Computed values

| Compound | Case | Method | Remark | all-site mean magnitude of C_Q (e²qQ/h) for ¹⁷O [MHz] | Mean abs(C_Q) of ¹⁷O (78 sites, O–metal CN = 3) [MHz] | Mean abs(C_Q) of ¹⁷O (30 sites, O–metal CN = 4) [MHz] |
|---|---|---|---|---|---|---|
| amorphous indium gallium oxide with an atomic In:Ga ratio of 1:2 | 108 O atoms, quenched structure 3, no defects | r²SCAN | such values missed their lab check; a learned potential made the glass | 4.30 | 4.99 | 2.51 |